First-principles data

- KS2Sb in No. 9: DD-r2SCANH with spin-orbit coupling minimum direct energy gap less the fundamental gap with the dielectric-dependent hybrid DD-r²SCANH 0.02 eV
- K2NaInF6 in Fm-3m: r2SCAN magnetization M 0.00 μ_B/atom
- RbSbSe3 in No. 12: optB86b-vdW E_form -0.45 eV per atom
- BrCClO2 in No. 4: HSE06+D3 magnetization M 0.00 μ_B/atom
- MnSe2Zn in No. 115, start: HSE06: G₀W₀@HSE06 HSE06+G0W0 band gap 3.42 eV, smallest same-spin direct gap from G0W0 on top of HSE06 3.42 eV, energy separation between spin-up and spin-down conduction band minima from one-shot GW on HSE06 0.00 eV, VBM exchange splitting ΔE_ex (G₀W₀/HSE06) 0.00 eV
- RbAlF4 in P4/mbm: diffusion Monte Carlo on cohesion (with LDA's fixed nodes, against r2SCAN) DMC correction to the cohesive energy 0.04 eV per atom
- AuNaPd in No. 74: r2SCAN E_form -0.34 eV per atom
- Ba2CsF11Fe2 in No. 139: r2SCAN+U cell volume per atom 17.4 Å³ per atom
- Br5V in No. 59: r2SCAN+D4 magnetization M 0.00 μ_B/atom
- F6FeMnZn in No. 12: PBE mass density 4.20 g/cm³, ΔE vs. competing phases 22 meV per atom, atomisation energy per atom 4.05 eV per atom
- C2CrLiN4 in No. 15: r2SCAN+rVV10 E_form -0.49 eV per atom
- Cu2KNaPt5 in No. 166: r2SCAN E_form -0.26 eV per atom